crystal, symmetry, theory, result
Ta14WRu, Cmmm, DFT (r2SCAN), reflectance at a wavelength of 450 nm 51 %; reflectance at a wavelength of 550 nm 51 %; reflectance at a wavelength of 633 nm 55 %; reflectance at a wavelength of 650 nm 56 %
CdNiIO₆, "P3̄1c, No. 163", r²SCAN shifted to the HSE06 gap, refractive index extrapolated to infinite wavelength 2.14; high-frequency dielectric constant 4.57; refractive index n (λ = 589 nm) 2.27; Δn(λ → ∞) 0.284; birefringence at 589 nm 0.365; direct absorption onset at α = 1 μm⁻¹ 2.50 eV
scheelite-type CsRuO₄, -, r²SCAN shifted to the HSE06 gap, refractive index extrapolated to infinite wavelength 1.95; high-frequency dielectric constant 3.80; refractive index n (λ = 589 nm) 1.87; Δn(λ → ∞) 0.093; birefringence at 589 nm 0.126; direct absorption onset at α = 1 μm⁻¹ 1.68 eV
Cu-Zn compound Cu₅Zn, "P6̄2m, No. 189", DFT (r2SCAN), bare Drude plasma energy 8.66 eV; lowest of the three principal unscreened plasma energies 8.49 eV; position of the lowest plasmon resonance 12.92 eV; quasi-static Q_LSPR (−ε1/ε2) at 633 nm 1.7; fraction of incident sunlight absorbed by an opaque specimen 20 %; visible light transmittance of a 10 nm film 33 %